Within ωB97X-D3(BJ), gaseous IBr (name: iodine monobromide) is found to have an iodine–bromine distance of 2.447 angstrom.